First-principles data

Crystal; Symmetry; System; Functional; Result
orthorhombic ordered ScMg0.5Zn0.5Si; Immm, no. 71; -; r2SCAN meta-GGA; bulk modulus K 87 GPa
triclinic BaGa2GeS6 (BGGS); P1, no. 1; spin-unpolarized; r2SCAN+rVV10; heat of formation -1.12 eV per atom
Sr3CrOsO7; I4mm; -; r2SCAN meta-GGA; heat of formation -2.49 eV per atom
tetragonal potassium hexabromoiridate; -; -; a test of r2SCAN's magnetic order (no splitting calculated); average altermagnetic spin splitting (HSE06) 0.000 eV